Calculated properties

Task: estimate the transition-state theory on HSE06-D3(BJ)//r2SCAN+rVV10 (no better than guessing on published processes) result for the initial uptake of tricarbonyl(2,3-dimethylbutadiene)ruthenium with no inhibitor on Si(110), with one H on each top Si atom versus methylated amorphous SiO2 (a model of SiOCH), with 2.8 Si-CH3 and 1.4 OH per nm² (precursor at 10 Pa) (remark: r2SCAN+rVV10 missed its lab check on sticking probabilities; first steps on ideal surfaces, not a film's selectivity; one patch of a glass that a learned potential made; the limits are for a further step that takes 1 s or no time; the slab may have a lower form; this approach missed its lab check on selectivity; uptake on SiOCH may be too low).
Answer: lower bound of log₁₀(r_A/r_B) with A = H-terminated Si(110) and B = SiOCH at 150 °C -4.6, lower bound of log₁₀(r_A/r_B) with A = H-terminated Si(110) and B = SiOCH at 250 °C -3.5, lower bound of log₁₀(r_A/r_B) with A = H-terminated Si(110) and B = SiOCH at 350 °C -2.6, upper bound on log10 of the ratio of the uptake rate on H-terminated Si(110) to that on SiOCH at 150 °C -1.4, upper bound on log10 of the ratio of the uptake rate on H-terminated Si(110) to that on SiOCH at 250 °C 1.3 and upper bound on log10 of the ratio of the uptake rate on H-terminated Si(110) to that on SiOCH at 350 °C 2.5